Simulation summary

- AlGaZnTe<sub>2</sub>Se<sub>2</sub> (P1): r2SCAN+rVV10 computed least direct gap 2.13 eV, computed band gap with spin-orbit coupling 1.76 eV
- MgGa<sub>2</sub>O<sub>4</sub> (magnesium gallium oxide) (Cm): HSE computed least direct gap 4.46 eV, computed band gap with spin-orbit coupling 4.46 eV
- CHO (P-1): HSE computed least direct gap 4.46 eV, computed band gap with spin-orbit coupling 4.37 eV
- Rb2Ti6O13 (C2/m): HSE computed least direct gap 4.49 eV, computed band gap with spin-orbit coupling 4.36 eV
- Cd<sub>2</sub>OSe (I-42d): HSE computed least direct gap 0.84 eV, computed band gap with spin-orbit coupling 0.81 eV, computed least direct gap with spin-orbit coupling 0.81 eV
- Li3Ca2USe6 (C2/m): HSE computed least direct gap 2.37 eV
- BaUCl<sub>6</sub> (barium uranium chloride) (R-3): HSE computed least direct gap 3.34 eV
- MgAuF<sub>5</sub> (magnesium gold fluoride) (P-1): HSE computed least direct gap 4.52 eV, computed band gap with spin-orbit coupling 4.46 eV, computed least direct gap with spin-orbit coupling 4.53 eV
- Na<sub>2</sub>PbUO<sub>6</sub> (sodium lead uranium oxide) (R3): HSE computed least direct gap 3.07 eV, computed band gap with spin-orbit coupling 2.76 eV, computed least direct gap with spin-orbit coupling 2.76 eV
- PdCuTeO<sub>6</sub> (C2/c): r2SCAN+U computed least direct gap 1.15 eV, computed band gap with spin-orbit coupling 1.11 eV
- Rb3TcO3 (Cmcm): r²SCAN computed least direct gap 1.84 eV
- KCaCrCl<sub>6</sub> (potassium calcium chromium chloride) (P-31c): HSE computed least direct gap 4.31 eV
- Ba<sub>4</sub>Ti<sub>3</sub>O<sub>10</sub> (barium titanium oxide) (Fmm2): HSE computed least direct gap 4.08 eV, computed band gap with spin-orbit coupling 3.84 eV
- intermetallic LaAg<sub>4</sub>In (F-43m): r²SCAN computed least direct gap 0.59 eV
- Rb3HoY2Se6 (C2/m): HSE (remark: 4f levels left out) computed least direct gap 3.27 eV
- 9R-MnBaO<sub>3</sub>: HSE computed least direct gap 3.56 eV
- AgBi6O4(AsO4)4 (P-1): HSE computed least direct gap 2.05 eV, computed band gap with spin-orbit coupling 1.88 eV
- LiPrO<sub>2</sub> (lithium praseodymium oxide) (P2<sub>1</sub>/c): GW (G0W0@r2SCAN) (remark: 4f levels left out) computed least direct gap 6.02 eV, quasiparticle weight at valence top 0.76, quasiparticle weight at conduction bottom 0.83
- Na<sub>2</sub>Hg<sub>2</sub>IrO<sub>6</sub> (sodium mercury iridium oxide) (C2/m): HSE computed least direct gap 2.08 eV
- lonsdaleite Ge: GW (G0W0@HSE06) computed least direct gap 0.59 eV, quasiparticle weight at valence top 0.78, quasiparticle weight at conduction bottom 0.78
- Sr<sub>2</sub>CrF<sub>6</sub> (strontium chromium fluoride) (P4<sub>2</sub>/mnm): r2SCAN+U computed least direct gap 1.73 eV
- Fr<sub>2</sub>LiAlP<sub>2</sub> (francium lithium aluminum phosphide) (Ibam): HSE computed least direct gap 2.17 eV, computed band gap with spin-orbit coupling 2.01 eV, computed least direct gap with spin-orbit coupling 2.10 eV
- SnF<sub>3</sub> (tin fluoride) (C2/c): r²SCAN computed least direct gap 4.13 eV, computed band gap with spin-orbit coupling 4.12 eV
- Na4Li2SnO5 (I4mm): HSE computed least direct gap 4.02 eV, computed band gap with spin-orbit coupling 4.02 eV, computed least direct gap with spin-orbit coupling 4.02 eV
- RbPbCrF6 (P3): HSE computed least direct gap 5.55 eV, computed band gap with spin-orbit coupling 5.23 eV
- CoNaPO<sub>4</sub> (P2<sub>1</sub>/c): r2SCAN+U computed least direct gap 4.10 eV
- MgSO<sub>4</sub>·5H<sub>2</sub>O (P-1): HSE computed least direct gap 7.47 eV, computed band gap with spin-orbit coupling 7.42 eV
- SrBiPaO<sub>2</sub> (strontium bismuth protactinium oxide) (I4mm): HSE computed least direct gap 0.54 eV, computed band gap with spin-orbit coupling 0.17 eV, computed least direct gap with spin-orbit coupling 0.21 eV
- AgCrHfSe<sub>4</sub> (silver chromium hafnium selenide) (Imma): r²SCAN computed least direct gap 0.78 eV, computed band gap with spin-orbit coupling 0.66 eV
- K3Ge(OH)S3·H2O (P-1): HSE computed least direct gap 4.37 eV, computed band gap with spin-orbit coupling 4.28 eV; vs experiment: band gap 3.7 eV (triclinic)
- Mn<sub>3</sub>Ge<sub>5</sub>Br<sub>16</sub> (Cm): r2SCAN+U+rVV10 computed least direct gap 3.03 eV
- K2NiF4-type ZrBa<sub>2</sub>S<sub>4</sub>: GW (G0W0@r2SCAN) computed least direct gap 1.97 eV, quasiparticle weight at valence top 0.74, quasiparticle weight at conduction bottom 0.77, computed band gap with spin-orbit coupling 1.77 eV, computed least direct gap with spin-orbit coupling 1.93 eV